Computed values

compound	symmetry	functional	result
CaTi3O7	Pnma	r²SCAN	Ca a-axis RMS displacement at 298 K 0.091 angstrom; √⟨u_b²⟩ of Ca at 298 K 0.085 angstrom; root-mean-square displacement of calcium along the c axis at 298 K 0.099 angstrom; Ti a-axis RMS displacement at 298 K 0.092 angstrom; √⟨u_b²⟩ of Ti at 298 K 0.065 angstrom; root-mean-square displacement of titanium along the c axis at 298 K 0.066 angstrom
Tb₂SnS₅	Pbam	r²SCAN	Tb a-axis RMS displacement at 298 K 0.095 angstrom; √⟨u_b²⟩ of Tb at 298 K 0.078 angstrom; root-mean-square displacement of terbium along the c axis at 298 K 0.072 angstrom; Sn a-axis RMS displacement at 298 K 0.090 angstrom; √⟨u_b²⟩ of Sn at 298 K 0.076 angstrom; root-mean-square displacement of tin along the c axis at 298 K 0.071 angstrom